DFT results

DFT (PBE) run on Cu3Au-type La3In, (111) surface plane, film thickness 11.7 Å finished: work function = 3.05 eV
BLYP run on monoclinic Cu2 Ni1 Pt1 in Cm, (010) surface plane, film thickness 6.6 Å finished: work function = 4.09 eV
DFT (r2SCAN) run on Zr2Ni in I4/mcm, (101) surface, 6.0 Å film finished: work function = 3.55 eV
DFT (PBE) run on cubic In1 Li3 in Fm-3m, (110) surface plane, film thickness 4.7 Å finished: work function = 3.13 eV
vdW-DF-C09 run on monoclinic Se4 Sn1 Ta1 in P2/m, sheet, 2-layer finished: work function = 5.51 eV
DFT (PBE) run on Mo1 Ni1, (001) film, ~11 Å thick ({001} of the parent tetragonal lattice) finished: work function = 4.22 eV
DFT (r2SCAN) run on TiRuO4 in Cmmm, (010) surface, 6.7 Å film finished: work function = 5.80 eV
DFT (r2SCAN) run on orthorhombic C1 Si1 in Ama2, (100) surface plane, film thickness 4.3 Å finished: work function = 4.93 eV [experiment: C1 Si1 (phase not stated): work function 3.5 eV (thermionic emission)]
DFT-LDA run on GaAl6 in C2/m, (100) surface, 4.7 Å film finished: work function = 4.21 eV
BLYP run on monoclinic ordered Ge0.5Si0.5P in Cm, (010) surface plane, film thickness 8.6 Å finished: work function = 4.66 eV
DFT (PBEsol) run on OsRuAl4 in C2/m, (100) surface, 4.2 Å film finished: work function = 3.42 eV
RPBE run on Au1 Ga1, (001) film, ~13 Å thick, outermost Ga replaced by Al finished: work function = 4.17 eV
DFT-LDA run on δ′-Ti2N in I41/amd, (001) surface, 8.8 Å film finished: work function = 3.43 eV
DFT (PBEsol) run on hexagonal Mo1 P2 Zr1 in P-6m2, (11-20) surface plane, film thickness 4.9 Å finished: work function = 4.09 eV
DFT (PBEsol) run on Ca1 Si1, (001) film, ~8 Å thick, outermost Ca replaced by La finished: work function = 2.32 eV
DFT (PBEsol) run on MoGeSi in I4mm, (100) surface, 8.2 Å film finished: work function = 4.80 eV
PBE+D3(BJ) run on rhombohedral Au1 In1 Se2 in R3m, sheet, 2-layer (remark: doubtful) finished: work function = 4.47 eV
DFT (r2SCAN) run on Sb2SeTe2, As substituting for Te (6-fold site) in a sheet, 25% As (remark: doubtful) finished: work function = 5.45 eV
DFT-LDA run on rhombohedral Pb1 Tl1 in R-3m, (11-20) surface plane, film thickness 8.6 Å finished: work function = 4.00 eV
DFT (r2SCAN) run on tetragonal Au1 In2 Ni3 in I4mm, (100) surface plane, film thickness 7.8 Å finished: work function = 4.50 eV
revPBE run on tetragonal Pt1 Y1 Zn1 in I4mm, (110) surface plane, film thickness 7.5 Å finished: work function = 2.85 eV
DFT (PBEsol) run on Cd3 Th1, (0001) film, ~10 Å thick, outermost Cd replaced by Hg finished: work function = 3.58 eV
DFT (PBE) run on L10 NiCu in P4/mmm, (101) surface, 8.0 Å film finished: work function = 5.00 eV
DFT (PBEsol) run on Al3 Zn2, (010) film, ~14 Å thick ({110} of the parent cubic lattice), outermost Al replaced by Ga finished: work function = 4.24 eV
DFT (PBEsol) run on CoAl in R-3m, (11-20) surface, 8.1 Å film finished: work function = 4.19 eV
DFT (PBEsol) run on tetragonal Pb1 Sn4 in I-4m2, (100) surface plane, film thickness 7.0 Å finished: work function = 4.10 eV
DFT-LDA run on hexagonal Ca1 In2 in P63/mmc, (11-20) surface plane, film thickness 9.7 Å finished: work function = 3.88 eV
DFT (r2SCAN) run on Mn3Sn in P63/mmc, (0001) surface, 6.4 Å film (remark: doubtful) finished: work function = 4.33 eV
DFT (PBEsol) run on N1 Ti1, (001) surface plane, film thickness 19.1 Å finished: work function = 3.03 eV [experiment: N1 Ti1 (Fm-3m): work function 4.7 eV]
DFT (PBE) run on MnAlGe, (001) film, about 12 Å thick finished: work function = 4.58 eV
DFT (PBEsol) run on ZrNb2CN2 in I4/mmm, (001) surface, 20.0 Å film finished: work function = 3.02 eV
DFT-LDA run on orthorhombic Al1 As1 Ni2 in Pmn21, (100) surface plane, film thickness 10.6 Å finished: work function = 4.82 eV